Task: estimate the DFT (r2SCAN) result for an O atom (bonded to 1 In, 1 Ga and 2 Zn; to 1 In, 1 Ga and 1 Zn without the defect; 2.16 Å from the defect) at interstitial H (charge -1; as H on metal; nearest metals In at 1.8 Å, Ga at 2.0 Å, Zn at 2.0 Å, Ga at 2.8 Å and Ga at 3.1 Å) in amorphous In-Ga-Zn oxide (In:Ga:Zn = 3:2:1) (remark: such values missed their lab check; a learned potential made the glass; usually not the lowest form at this charge).
Answer: C_Q (e²qQ/h) of ¹⁷O 1.84 MHz and ηQ 0.80

Q: What does DFT (r2SCAN) give for an O atom (bonded to 1 Ga and 3 Zn; 3.16 Å from the defect) at an O vacancy with one H 2.6 Å away (charge -1; as H on metal; the missing O was bonded to 4 Zn; the metals nearest to the vacant site are Zn at 1.5 Å, Zn at 1.6 Å, Zn at 1.8 Å, Zn at 2.1 Å and Zn at 3.5 Å) in amorphous Ga-Zn oxide (Ga:Zn = 1:2) (remark: such values missed their lab check; a learned potential made the glass; metals trap two of the electrons, and in HSE06 such forms are almost never as stable as charge +1)?
A: The C_Q (e²qQ/h) of ¹⁷O is -2.12 MHz and the ηQ is 0.66.

Q: What does DFT (r2SCAN) give for an O atom (bonded to 3 Ga; 3.77 Å from the defect) at interstitial H (charge +1; as a hydroxyl; nearest metals Ga at 2.3 Å, Zn at 2.3 Å, Ga at 2.6 Å, Ga at 2.7 Å and Ga at 2.8 Å) in amorphous Ga-Zn mixed oxide with a molar Ga-to-Zn ratio of 5:1 (remark: such values missed their lab check; a learned potential made the glass; includes a lasting rearrangement of the glass)?
A: The C_Q (e²qQ/h) of ¹⁷O is 5.74 MHz and the ηQ is 0.36.

Task: estimate the LAK on r²SCAN geometries result for an O atom (bonded to 2 In and 2 Zn; 2.88 Å from the defect) at an O vacancy with one H 3.9 Å away (charge -1; as H on metal; the missing O was bonded to 1 In and 3 Zn; the metals nearest to the vacant site are In at 1.7 Å, Zn at 1.8 Å, In at 2.4 Å, In at 2.5 Å and Zn at 3.2 Å) in amorphous In-Zn oxide (In:Zn = 1:2) (remark: such values missed their lab check; a learned potential made the glass; it may ionize in a larger cell; metals trap two of the electrons, and in HSE06 such forms are almost never as stable as charge +1; includes a lasting rearrangement of the glass; the sign means little, as η is near 1).
Answer: C_Q (e²qQ/h) of ¹⁷O -1.38 MHz

Q: What does HSE06 on r²SCAN geometries give for an O atom (bonded to 3 In and 1 Ga; 3.92 Å from the defect) at an O vacancy (charge +2; the missing O was bonded to 2 In and 1 Zn; nearest metals Zn at 1.9 Å, In at 1.9 Å, In at 2.3 Å, In at 3.1 Å and In at 3.2 Å) in amorphous In-Ga-Zn-O (In:Ga:Zn = 4:1:1) (remark: such values missed their lab check; a learned potential made the glass)?
A: The C_Q (e²qQ/h) of ¹⁷O is 1.80 MHz.

Task: estimate the DFT (r2SCAN) result for an O atom (bonded to 1 In and 2 Ga; 2.89 Å from the defect) at an O vacancy (charge +2; the missing O was bonded to 1 In and 2 Ga; nearest metals Ga at 2.0 Å, In at 2.1 Å, In at 2.8 Å, Ga at 3.0 Å and Ga at 3.1 Å) in InGaZnO₄ (amorphous, quench rate = 270 K/ps) (remark: such values missed their lab check; a learned potential made the glass).
Answer: C_Q (e²qQ/h) of ¹⁷O 4.84 MHz and ηQ 0.73

Q: What does DFT (r2SCAN) give for an O atom (bonded to 3 In and 1 Zn; 3.72 Å from the defect) at two interstitial H from a split H2 (charge 0; as one H on metal and a hydroxyl; the metals nearest to either H are Zn at 1.8 Å, In at 2.0 Å, Zn at 2.5 Å, In at 2.6 Å and In at 2.6 Å) in amorphous In-Zn mixed oxide with a molar In-to-Zn ratio of 2:1 (remark: such values missed their lab check; a learned potential made the glass)?
A: The C_Q (e²qQ/h) of ¹⁷O is 2.02 MHz and the ηQ is 0.88.

Task: estimate the DFT (r2SCAN) result for an O atom (bonded to 4 Zn; 3.47 Å from the defect) at an O vacancy (charge 0; the missing O was bonded to 3 Zn; nearest metals Zn at 1.6 Å, Zn at 1.7 Å, Zn at 2.1 Å, Zn at 3.0 Å and Zn at 3.0 Å) in amorphous In-Ga-Zn-O (In:Ga:Zn = 1:1:4) (remark: such values missed their lab check; a learned potential made the glass).
Answer: C_Q (e²qQ/h) of ¹⁷O 1.62 MHz and ηQ 0.85

Task: estimate the LAK on r²SCAN geometries result for an O atom (bonded to 3 Ga; 3.04 Å from the defect) at an O vacancy (charge +2; the missing O was bonded to 3 Ga; nearest metals Ga at 1.9 Å, Ga at 1.9 Å, Ga at 2.0 Å, Ga at 3.5 Å and Ga at 3.6 Å) in amorphous In-Ga mixed oxide with a molar In-to-Ga ratio of 1:5 (remark: such values missed their lab check; a learned potential made the glass).
Answer: C_Q (e²qQ/h) of ¹⁷O 4.20 MHz

Q: What does DFT (r2SCAN) give for an O atom (neighbours Ga at 1.91 Å (which has 4 O), Zn at 2.02 Å (4 O), Zn at 2.15 Å (4 O), In at 2.18 Å (5 O); 2.38 Å from the defect) at an O vacancy (charge +2; the missing O was bonded to 1 In, 1 Ga and 2 Zn; nearest metals Ga at 2.1 Å, Zn at 2.4 Å, In at 2.6 Å, Zn at 2.8 Å and In at 3.1 Å) in amorphous In-Ga-Zn oxide (In:Ga:Zn = 2:1:2) (remark: such values missed their lab check; a learned potential made the glass; includes a lasting rearrangement of the glass)?
A: The C_Q (e²qQ/h) of ¹⁷O is -1.95 MHz and the ηQ is 0.80.

Q: What does HSE06 on r²SCAN geometries give for an O atom (bonded to 2 In and 2 Zn; 2.67 Å from the defect) at an O vacancy holding two H (charge +2; as one H on metal and a hydroxyl; the missing O was bonded to 3 In and 1 Zn; nearest metals In at 2.0 Å, Zn at 2.3 Å, In at 2.4 Å, In at 2.8 Å and Zn at 2.8 Å) in amorphous In-Ga-Zn-O (In:Ga:Zn = 2:1:3) (remark: such values missed their lab check; a learned potential made the glass)?
A: The C_Q (e²qQ/h) of ¹⁷O is -2.48 MHz.

Task: estimate the DFT (r2SCAN) result for an O atom (bonded to 1 In and 3 Zn; 3.17 Å from the defect) at an O vacancy (charge 0; the missing O was bonded to 1 In and 2 Zn; nearest metals Zn at 1.7 Å, Zn at 1.8 Å, In at 1.8 Å, In at 3.2 Å and Ga at 3.5 Å) in amorphous In-Ga-Zn oxide (In:Ga:Zn = 3:1:2) (remark: such values missed their lab check; a learned potential made the glass).
Answer: C_Q (e²qQ/h) of ¹⁷O 3.06 MHz and ηQ 0.64

Q: What does HSE06 on r²SCAN geometries give for an O atom (bonded to 2 In and 2 Zn; 3.29 Å from the defect) at an O vacancy with one H 3.3 Å away (charge -1; as H on metal; the missing O was bonded to 2 In and 2 Zn; the metals nearest to the vacant site are In at 1.6 Å, Zn at 1.8 Å, Zn at 2.0 Å, Zn at 2.3 Å and Zn at 3.6 Å) in amorphous In-Ga-Zn-O (In:Ga:Zn = 5:1:6) (remark: such values missed their lab check; a learned potential made the glass; it may ionize in a larger cell; metals trap two of the electrons, and in HSE06 such forms are almost never as stable as charge +1)?
A: The C_Q (e²qQ/h) of ¹⁷O is 2.66 MHz.

Task: estimate the LAK on r²SCAN geometries result for an O atom (bonded to 3 In and 1 Ga; 3.54 Å from the defect) at an O vacancy holding one H (charge +1; as H on metal; the missing O was bonded to 4 In; nearest metals In at 2.1 Å, In at 2.2 Å, In at 2.6 Å, In at 2.6 Å and In at 3.7 Å) in amorphous In-Ga-Zn oxide (In:Ga:Zn = 3:1:1) (remark: such values missed their lab check; a learned potential made the glass).
Answer: C_Q (e²qQ/h) of ¹⁷O 2.43 MHz

Q: What does LAK on r²SCAN geometries give for an O atom (bonded to 1 In, 1 Ga and 1 Zn; 3.98 Å from the defect) at an O vacancy holding one H (charge -1; as H on metal; the missing O was bonded to 1 In, 1 Ga and 2 Zn; nearest metals In at 1.7 Å, Zn at 2.1 Å, Zn at 2.2 Å, Ga at 2.6 Å and Ga at 3.5 Å) in amorphous In-Ga-Zn-O (In:Ga:Zn = 1:1:2) (remark: such values missed their lab check; a learned potential made the glass; metals trap two of the electrons, and in HSE06 such forms are almost never as stable as charge +1)?
A: The C_Q (e²qQ/h) of ¹⁷O is 5.33 MHz.

Q: What does LAK on r²SCAN geometries give for an O atom (bonded to 1 In and 3 Zn at 1.96 to 2.11 Å) in amorphous In-Ga-Zn-O (In:Ga:Zn = 1:3:6) (pristine structure from quench run 7) (remark: such values missed their lab check; a learned potential made the glass)?
A: The C_Q (e²qQ/h) of ¹⁷O is 1.12 MHz.